Relaxed structures from a DFT study of the gas-phase protolysis Ti(NH2)F3 + NH3 → Ti(NH2)2F2 + HF

They can include metastable forms and fragments. Learned potentials proposed many of the starting structures.

The reactants' complex (3 F, 5 H, 2 N and 1 Ti atoms, singlet), relaxed in ωB97X-D3(BJ):
11
pbc="F F F"
Ti 0.604 -0.804 0.125
F 1.914 -1.835 -0.466
F -0.745 -1.969 0.258
F 1.275 -0.227 1.678
N 0.658 0.348 -1.367
H 0.098 1.161 -1.57
H 1.328 0.175 -2.106
N -1.082 0.634 0.763
H -1.87 0.637 0.124
H -1.417 0.292 1.66
H -0.763 1.588 0.9
